| Crystal | Space group | Method | Remark | Magnetic moment per atom [μB per atom] |
|---|---|---|---|---|
| CsNaLiSb (cesium sodium lithium antimonide) | P21/m, No. 11 | r²SCAN+rVV10 | - | 0.00 |
| KRh3O6 | P63/m | DFT-r2SCAN | the magnetic order is undecided | 0.07 |
| Rh3CuGa2 | P-3m1 | DFT-r2SCAN | - | 0.00 |
| CoNi4Zn2Ga2Ge2 | Immm, No. 71 | DFT-r2SCAN | - | 0.00 |
| ordered In0.875Al0.125S | Pm, No. 6 | r²SCAN+rVV10 | - | 0.00 |
| LiCu3Rh6O12 (lithium copper rhodium oxide) | P-31m, No. 162 | DFT-r2SCAN | the magnetic order is undecided | 0.09 |
| DyTm3O6 (dysprosium thulium oxide) | R3, No. 146 | DFT-r2SCAN | 4f moments left out | 0.00 |
| AgSe (silver selenide) | Cmcm, No. 63 | DFT-r2SCAN | - | 0.00 |
| ordered InAs0.8P0.2 | Cm, No. 8 | DFT-r2SCAN | - | 0.00 |
| antimony(V) oxide | P21, No. 4 | DFT-HSE06 | - | 0.00 |
| LiIrSi2O6 | C2/c, No. 15 | DFT-r2SCAN | - | 0.00 |
| Zr6PtCd intermetallic | F4132, No. 210 | DFT-r2SCAN | - | 0.00 |
| La3Si2O | C2/c, No. 15 | DFT-r2SCAN | - | 0.00 |
| SrZr2N3 (strontium zirconium nitride) | P63mc, No. 186 | DFT-r2SCAN | the magnetic order is undecided | 0.08 |
| Sc6GeS5 | P6322, No. 182 | DFT-PBEsol | - | 0.00 |
| two-layer pseudowollastonite (calcium metasilicate) | - | DFT-r2SCAN | - | 0.00 |
| BC2N | R3m, No. 160 | r²SCAN+rVV10 | - | 0.00 |
| Ba6Mg2MnHfMo2O18 | I4/mmm, No. 139 | r²SCAN+U | - | 0.00 |
| Sr8Hf3Ge5O24 | I41/a, No. 88 | DFT-r2SCAN | - | 0.00 |
| TlBi11In20O48 (thallium bismuth indium oxide) | C2, No. 5 | r²SCANh | - | 0.00 |
| HgAl4O7 (mercury aluminum oxide) | C2/c, No. 15 | DFT-r2SCAN | - | 0.00 |
| 10H-SiC | P3m1 | DFT-HSE06 | - | 0.00 |
| VReSi4 (vanadium rhenium silicide) | P21/m, No. 11 | DFT-r2SCAN | - | 0.00 |
| Ca4Ga6O12(O2) | R3m, No. 160 | DFT-HSE06 | - | 0.00 |
| Ni6Ge3Sb | Amm2, No. 38 | DFT-r2SCAN | - | 0.00 |
| TiNb2MoO10 (titanium niobium molybdenum oxide) | P21/m, No. 11 | rev-vdW-DF2 | - | 0.00 |
| YPd2P2 (yttrium palladium phosphide) | I4/mmm, No. 139 | DFT-r2SCAN | - | 0.00 |
| nickel sesquioxide | R-3, No. 148 | DFT-r2SCAN | - | 0.00 |
| Y2AcSeS3 | Cmcm, No. 63 | DFT-r2SCAN | - | 0.00 |
| aluminium sulfide | C2/m, No. 12 | DFT-r2SCAN | - | 0.00 |
| Sc4Zr3WN8 (scandium zirconium tungsten nitride) | R-3m, No. 166 | DFT-PBEsol | - | 0.00 |
| Hf7Al2C5 (hafnium aluminum carbide) | R-3m, No. 166 | DFT-r2SCAN | - | 0.00 |